DFT results

| Compound | System | Theory | Remark | Result |
|---|---|---|---|---|
| amorphous-phase Al₃O₃N | reaction Al-O + NH3 → Al-NH2 + H-O of one molecule with one Al-O bond, at one 1.98 Å bond picked for a low transition state, with the attacked Al bonded to 4 O and 1 N, and the leaving O to 3 Al at angles of 89° and 138° to the bond, in the product | r2SCAN+rVV10 | a learned potential made the glass; other bonds change too; the attacked bond doesn't fully break | Bader charge on Al at the site of attack 2.49 e; partial charge (Bader) on the leaving O -1.54 e; Bader charge of the molecule-derived N -1.66 e; net atomic charge of the transferred H from Bader analysis 0.65 e |
| amorphous-phase LaAlO₃ | reaction Al-O + CH3OH → Al-OCH3 + H-O of one molecule with one Al-O bond, at one 1.72 Å bond picked for a low transition state, with the attacked Al bonded to 4 O, and the leaving O to 1 Al and 2 La at angles of 103° and 143° to the bond, in the product | r2SCAN+rVV10 | a learned potential made the glass; other bonds change too; the attacked bond doesn't fully break | Bader charge on Al at the site of attack 2.50 e; partial charge (Bader) on the leaving O -1.40 e; Bader charge of the molecule-derived O -1.33 e; net atomic charge of the transferred H from Bader analysis 0.60 e |